Simulation summary

Crystal  Case  Functional  Remark  Result
pair of neutral Zn and Te atoms in vacuum  lowest electronic state found, classical scattering by the repulsive part of the potential, by centre-of-mass energy  scalar-relativistic r²SCAN  not checked against measurements  diffusion cross section at 100 eV 4.40 Å²; diffusion cross section at 300 eV 2.85 Å²; diffusion cross section at 1000 eV 1.60 Å²; diffusion cross section at 3000 eV 0.841 Å²
amorphous 5:1:3 indium-gallium-zinc oxide  O atom (bonded to 2 In and 1 Zn; 3.30 Å from the defect) at interstitial H (charge +1; as a hydroxyl; nearest metals In at 2.6 Å, Zn at 2.6 Å, In at 2.6 Å, In at 2.6 Å and In at 2.7 Å)  r2SCAN meta-GGA  not checked against measurements; a learned potential made the glass; without the cell's charged background, about 0.2 eV higher per unit of positive charge; with the core hole its sign may differ  O 1s BE shift (initial state only) vs. mean O BE of the defect-free film -0.60 eV; O 1s binding energy shift without final-state effects, relative to the same atom in the absence of the defect 0.14 eV
amorphous 1:1:2 indium-gallium-zinc oxide  Zn atom (bonded to 5 O; 2.76 Å from the defect) at interstitial H (charge -1; as a hydroxyl; nearest metals In at 2.5 Å, In at 2.6 Å, Zn at 2.6 Å, Zn at 2.8 Å and In at 2.9 Å)  HSE06 on r²SCAN geometries  such values missed their lab check; a learned potential made the glass; metals trap two of the electrons, and in HSE06 such forms are almost never as stable as charge +1  ⁶⁷Zn quadrupole coupling C_Q (eQV_zz/h) 20.6 MHz
H atom transfer from adsorbed SiHI to the Si-terminated (112) surface of tetragonal MoSi<sub>2</sub>, leaving SiI*  -  rev-vdW-DF2  this method missed its lab check; the surface itself rearranges  activation energy from the adsorbed reactant 0.56 eV
AlN (amorphous)  reaction Al-N + HBr → Al-Br + H-N of one molecule with one Al-N bond, at one 1.84 Å bond picked for a low transition state and for a low product, with the attacked Al bonded to 4 N, and the leaving N to 3 Al at angles of 104° and 120° to the bond  r²SCAN on r²SCAN+rVV10 geometries  the same calculation in r2SCAN+rVV10 missed its lab check on reaction energies; a learned potential made the glass; other bonds change too; the search is unsure in glasses with a metal; the molecule falls apart with no barrier; the attacked bond doesn't fully break  overall reaction energy from the free gas molecule and guest-free glass to the product (negative if downhill) -0.39 eV
amorphous 1:2:1 indium-gallium-zinc oxide  O atom (neighbours Ga at 1.85 Å (which has 4 O), Ga at 1.86 Å (4 O), Ga at 2.01 Å (6 O)), defect-free, quenched sample 3, 1 eV broadening, energy scale calibrated to ZnO's measured peak  LAK with a full core hole on r²SCAN geometries  such values missed their lab check; a learned potential made the glass  O K-edge absorption threshold (taken at a cross-section of 0.25 Mb) 532.23 eV; O K-edge XAS intensity-weighted average energy (IWAE, 528–548 eV) 538.86 eV; energy of the 1st of 3 peaks in the oxygen K-edge X-ray absorption spectrum 535.6 eV; hν at the 2nd of 3 O K-edge absorption maxima 542.2 eV; energy of the 3rd of 3 absorption maxima at the oxygen K edge 543.9 eV
C on S's site in free-standing monolayer MoSSe (Janus 2H)  -  HSE06 hybrid DFT  such values missed their lab check  (0/+) CTL above the VBM -0.13 eV; (0/+) CTL below the CBM 2.24 eV; ε(+1/0) − E<sub>vac</sub> -6.20 eV; (-/0) CTL above the VBM 1.51 eV; (-/0) CTL below the CBM 0.60 eV; ε(0/-1) − E<sub>vac</sub> -4.56 eV
gas-phase reaction Al(C2H5)Cl2 → Al(C2H5)Cl + Cl  -  ωB97M(2)//PBE0-D3(BJ)  not checked against measurements  enthalpy of reaction at 298 K 496.2 kJ mol⁻¹